DFT results

r2SCAN+rVV10 predicts that orthorhombic HfSi$_2$ (010) deposited on tetragonal SnO (001) has a shortest interfacial contact distance of 2.87 Å and an interface dipole of -0.14 eV.
r2SCAN+rVV10 predicts that hexagonal Ta$_4$AlC$_3$ (0001) deposited on cubic HfO$_2$ (111) has a shortest interfacial contact distance of 2.16 Å and an interface dipole of 1.48 eV.
r2SCAN+rVV10 gives P6/mmm YGa2(11-20) on P-1 Fe3Al2Si3(001) a shortest interfacial contact distance of 2.34 Å and an interface dipole of -0.20 eV.
r2SCAN+rVV10 predicts that hexagonal Tc (10$\bar{1}$0) deposited on orthorhombic GeS (100) has a shortest interfacial contact distance of 2.38 Å and an interface dipole of 0.52 eV.
r2SCAN+rVV10 gives P4/mmm SrNb4O6(001) on P42/nmc HfO2(001) a shortest interfacial contact distance of 2.46 Å and an interface dipole of -1.74 eV.
r2SCAN+rVV10 predicts that hexagonal PtSn (10$\bar{1}$1) deposited on zircon-type ZrSiO$_4$ (100) has a shortest interfacial contact distance of 2.12 Å and an interface dipole of 0.08 eV.
r2SCAN+rVV10 predicts that orthorhombic NiGe (001) deposited on hexagonal GaN (11$\bar{2}$0) has a shortest interfacial contact distance of 1.90 Å and an interface dipole of -0.15 eV.
r2SCAN+rVV10 predicts that P213 PdGa(100) on R-3 CaMgC2O6(10-14) has a shortest interfacial contact distance of 2.24 Å and an interface dipole of 0.70 eV.